{"formula": "freestanding (100)-oriented antipolar Pbca ZrO2 thin film with a thickness of 8 cation layers", "case": "clean slab, indexed to a 10.1 × 5.3 × 5.1 Å bulk cell", "xc": "HSE06 on r2SCAN+rVV10 geometries", "remark": "this method missed its lab check; the k-mesh can miss a band edge", "average bulk-referenced IP of the two surfaces [eV]": 8.50}
{"formula": "a free-standing (100) film of 6 cation layers cut from polar orthorhombic (Pca21) HfO2", "case": "polar axis c, with 1 HCl taken up on each face per 25 Å² cell", "xc": "HSE06 on r2SCAN+rVV10 geometries", "remark": "this method missed its lab check; sensitive to the arrangement of H; the k-mesh can miss a band edge", "average bulk-referenced IP of the two surfaces [eV]": 9.25}
{"formula": "m-Hf0.5Zr0.5O2 (010) slab in vacuum (P21/c, 6 cation layers)", "case": "alternating Hf/Zr layers, coverage of 1 HF per 27 Å² surface cell on each side", "xc": "one-shot HSE06 on r2SCAN+rVV10 orbitals and geometries", "remark": "this method missed its lab check; sensitive to the arrangement of H; the k-mesh can miss a band edge", "average bulk-referenced IP of the two surfaces [eV]": 8.57}